DFT results

NiO$_{8}$ICl (R3) / rVV10 / largest spin moment on one atom: 1.524 μB
Fe$_{2}$TeSO$_{8}$F$_{2}$ (C2) / DFT-PBEsol / largest spin moment on one atom: 3.704 μB
ZnMnSe$_{2}$ (R3m) / PBEsol+U / largest spin moment on one atom: 4.567 μB
FeLiRb$_{2}$F$_{6}$(11$\bar{2}$0) surface (P$\bar{3}$m1), 12.1 Å thick layer / DFT-PBEsol / largest spin moment on one atom: 4.090 μB
VTiHf$_{2}$O$_{8}$ (C222) / DFT-r2SCAN / largest spin moment on one atom: 1.002 μB
tetragonal scheelite BiVO4 (I41/a), Cl substituting for O, 3.12% Cl / DFT-PBEsol (remark: doubtful: differences from other cells or methods may come from unequal k-meshes, smearings or other settings) / largest spin moment on one atom: 0.587 μB
VCsBr$_{3}$ (P6$_{3}$/mmc) / DFT-PBE (remark: not the ground state) / largest spin moment on one atom: 2.717 μB; vs experimental value: ordered moment = 1.87 μB (CsNiCl3 type, for V, neutron diffraction)
rutile MnF2 (P42/mnm), neutral H interstitial, 24-atom cell / DFT-r2SCAN (remark: doubtful) / largest spin moment on one atom: 4.214 μB
MnSeO$_{3}$(1 0 0) surface (Pnma), 6.0 Å thick layer / DFT-r2SCAN (remark: not the ground state) / largest spin moment on one atom: 4.531 μB
NaCrSe2 (R-3m) / DFT (LDA) / largest spin moment on one atom: 3.016 μB; vs experimental value: ordered moment = 2.3 μB (for Cr, neutron diffraction)
NbN, (10$\bar{1}$0)-cut slab, thickness ~10 Å, Mo replacing the outermost Nb atoms / DFT-HSE06 / largest spin moment on one atom: 1.176 μB
MoOS (F$\bar{4}$3m) / DFT-HSE06 / largest spin moment on one atom: 1.885 μB
CrCuS$_{2}$(11$\bar{2}$0) surface (R3m), 3.5 Å thick layer / DFT (LDA) / largest spin moment on one atom: 3.150 μB
Ge$_{2}$SiN$_{4}$ (Cc), neutral Si vacancy (VSi), supercell size: 28 atoms / DFT-PBE (remark: doubtful) / largest spin moment on one atom: 0.261 μB
VMg$_{2}$Br$_{6}$ (P$\bar{3}$1m) / BLYP / largest spin moment on one atom: 2.689 μB
ordered Ba$_{0.5}$Sr$_{0.5}$Ti$_{0.5}$Zr$_{0.5}$O$_{3}$ (F$\bar{4}$3m), substitutional N on the O site (NO), dopant: N, 16.7% / DFT-PBEsol (remark: doubtful) / largest spin moment on one atom: 0.498 μB
H$_{2}$CoO$_{2}$ (C2/m) / rVV10 / largest spin moment on one atom: 2.491 μB
HFeSe$_{2}$ (Pnnm) / DFT-PBE / largest spin moment on one atom: 0.794 μB
YLa$_{3}$O$_{6}$ (Pm), neutral La vacancy (VLa) (site 1 of 3), supercell size: 30 atoms / DFT-PBE / largest spin moment on one atom: 0.438 μB
MoMnO$_{4}$ (P2/c) / DFT-r2SCAN (remark: not the ground state; doubtful: the moment doesn't fit the electron count, so bands are partly filled on this k-mesh) / largest spin moment on one atom: 2.531 μB
NiFeCl$_{4}$ (C2/m), nanosheet, 2L / rev-vdW-DF2 / largest spin moment on one atom: 3.544 μB
BiAsFeAlO6 (R3) / LDA+U / largest spin moment on one atom: 4.259 μB
Mn2NiPtCl8, sheet / DFT-PBEsol (remark: not the ground state) / largest spin moment on one atom: 4.210 μB
rock salt EuS / HSE03 / largest spin moment on one atom: 6.695 μB